Formula, Symmetry, System, Method, Remark, Result
ReMnAl2Si2, P-4m2, -, PET-OMat-S (machine-learned potential), not the ground state, lowest optical phonon at the zone centre (negative if imaginary) 129.8 cm⁻¹
SnSiO4, I41/a, -, DFT (PBEsol), -, lowest optical phonon at the zone centre (negative if imaginary) 156.8 cm⁻¹; mean electronic relative permittivity 4.472; long-wavelength refractive index (mean over directions) 2.115; birefringence (extraordinary less ordinary index) 0.015
Sr2HfFeO6, Fm-3m, -, SevenNet-0 (machine-learned potential), -, lowest optical phonon at the zone centre (negative if imaginary) -102.2 cm⁻¹
AlB3N2As2, P3m1, -, SevenNet-0 (machine-learned potential), -, lowest optical phonon at the zone centre (negative if imaginary) 81.49 cm⁻¹
In3Li5O4, C2/m, -, SevenNet-0 (machine-learned potential), -, lowest optical phonon at the zone centre (negative if imaginary) -174.0 cm⁻¹
hcp yttrium, -, +0.75% [11-20] uniaxial strain, DFT (PBEsol), -, lowest optical phonon at the zone centre (negative if imaginary) 90.63 cm⁻¹
InGa2P2As, P3m1, -, GFN1-xTB (tight binding), -, lowest optical phonon at the zone centre (negative if imaginary) 37.70 cm⁻¹
ReO3-type tungsten trioxide, -, "ε = -1.5% along [110], all other strain components zero", PET-OMAD-S (machine-learned potential), -, lowest optical phonon at the zone centre (negative if imaginary) -211.0 cm⁻¹
silicon pyrophosphate, P6_3/m, under biaxial strain of +3% in the (0001) plane, DFT-LDA, -, lowest optical phonon at the zone centre (negative if imaginary) 76.45 cm⁻¹
ordered In0.5Ga0.5As, P-4m2, at the lattice parameters of InGaSb2, DFT (PBE), -, lowest optical phonon at the zone centre (negative if imaginary) 63.80 cm⁻¹
PtNiGeSi, Pmn21, -, PET-OMat-S (machine-learned potential), -, lowest optical phonon at the zone centre (negative if imaginary) 67.60 cm⁻¹
CoMn2SnO6, R3, -, MACE-MPA-0 (machine-learned potential), -, lowest optical phonon at the zone centre (negative if imaginary) 115.0 cm⁻¹
KNiO2, I-42d, -, PET-OMat-S (machine-learned potential), -, lowest optical phonon at the zone centre (negative if imaginary) 97.91 cm⁻¹
thallium lead iodide, Pm-3m, -, DFT (PBE), -, lowest optical phonon at the zone centre (negative if imaginary) -38.21 cm⁻¹
wurtzite boron phosphide, -, under biaxial strain of +0.5% in the (0001) plane, r2SCAN meta-GGA, -, lowest optical phonon at the zone centre (negative if imaginary) 223.8 cm⁻¹
Ti2CO2, I-4m2, -, PET-MAD-S 1.6 (machine-learned potential), -, lowest optical phonon at the zone centre (negative if imaginary) 170.8 cm⁻¹
BiSbSe3, -, "free-standing 2D crystal, ε_biax = +1.2% in plane", PET-MAD-S 1.6+D3(BJ) (machine-learned potential), -, lowest optical phonon at the zone centre (negative if imaginary) 41.71 cm⁻¹
wurtzite zinc oxide, P6_3mc, +1.2% [0001] uniaxial strain, DFT-LDA, -, lowest optical phonon at the zone centre (negative if imaginary) 87.78 cm⁻¹
molybdomenite (lead selenite), -, under biaxial strain of +1.6% in the (001) plane, DFT-LDA, -, lowest optical phonon at the zone centre (negative if imaginary) 49.84 cm⁻¹
ordered Sn0.125Ge0.875S, Cm, -, rVV10, -, lowest optical phonon at the zone centre (negative if imaginary) 39.13 cm⁻¹
titanium monosilicide, Cmmm, under biaxial strain of -2.4% in the (100) plane, DFT (PBEsol), -, lowest optical phonon at the zone centre (negative if imaginary) 191.7 cm⁻¹
Na2Ga, I4/mcm, at the lattice parameters of Na2Au, MACE-MPA-0 (machine-learned potential), -, lowest optical phonon at the zone centre (negative if imaginary) 44.53 cm⁻¹
SnGe4Si, P3m1, -2.25% biaxial (11-20) strain at constant perpendicular cell length, MACE-MPA-0 (machine-learned potential), -, lowest optical phonon at the zone centre (negative if imaginary) 50.40 cm⁻¹
ordered MoSe1.5Te0.5, P3m1, -1.5% [11-20] uniaxial strain, PBE+D3(BJ), -, lowest optical phonon at the zone centre (negative if imaginary) 30.37 cm⁻¹